Simulation summary

formula	space group	case	theory	remark	result
rhombohedral N2 Sr1 Ta1	R3̄m	-	r2SCAN	-	mass density 9.35 g/cc; signed distance to the hull of all other phases (positive above) 144 meV/atom; cohesive energy of the solid 6.05 eV/atom; DOS at the Fermi level 0.34 per eV per atom
triclinic B2 O23 Si8 Zn4	P1	-	r2SCAN	without LO-TO splitting	top zone-centre optical mode 1420 cm⁻¹
monoclinic Ag1 O4 Pt1 Rh1	P2/m	-	r2SCAN	-	rigidity modulus 26 GPa; Young modulus 72 GPa
monoclinic F3 Li3 Mg1 Ni1 O2	P2/m	-	r2SCAN	-	magnetization M 0.00 Bohr magnetons per atom
trigonal Br2 Cs2 I1 Tl1	P3̄m1	-	r2SCAN	-	mean atomic volume 47.4 Å³ per atom
rhombohedral Al2 As2 Ge2 Sr1(011̄2) slab	R3̄m	-	r²SCAN+rVV10	-	E_surf 0.94 J/m^2
hexagonal Al2 Be3 Co1	P6₃/mmc	-	PBEsol	-	mean atomic volume 10.3 Å³ per atom
CuTaO3	C2/m	(11-1) surface	r²SCAN+U	-	E_surf 0.79 J/m^2
hexagonal GeSb₂Te₄	-	temperature: 600, bands: hse06, doping: 19	Boltzmann transport at a constant relaxation time (r²SCAN's bands fitted to HSE06's, with spin-orbit coupling)	-	S (p = 10¹⁹ cm⁻³, T = 600 K, constant τ) 282 μV K⁻¹; hole conductivity effective mass at 600 K and a carrier concentration of 10¹⁹ cm⁻³ 0.20 mₑ; p-type complexity factor N_v*K* at 600 K and p = 10¹⁹ cm⁻³ 3.7; (S²σ)_max for hole doping (CRTA, τ = 10 fs, T = 600 K) 39.1 μW/(cm K²); doping-optimized p-type power factor along the most favorable axis at 600 K for a 10 fs scattering time 40.9 μW/(cm K²); p-type PF_best/PF_worst at 600 K and the optimal doping for the best axis 1.1
orthorhombic Pb1 Ra1 Sr2 Te4	Cmmm	-	r²SCAN+rVV10	-	magnetization M 0.00 Bohr magnetons per atom
hexagonal Ba2 Cu1 Ni2	P6₃mc	-	r2SCAN	-	magnetization M 0.00 Bohr magnetons per atom
Sr3LaO4	P4/nmm	-	r2SCAN	-	magnetization M 0.00 Bohr magnetons per atom
tetragonal Al1 Ge2 Pt5 Si2 Ti5(105) slab	I4̄m2	-	r2SCAN	-	E_surf 1.75 J/m^2
Tl5SrTiVS8	P21	-	r²SCAN+rVV10	-	magnetization M 0.00 Bohr magnetons per atom
Bi2Ge3Se6	Cm	-	r²SCAN+D4, at 0 K, by one route	-	spontaneous polarization 42.6 μC cm⁻²
tetragonal Al1 Re1 Si1(101) slab	P4/nmm	-	r2SCAN	-	E_surf 2.70 J/m^2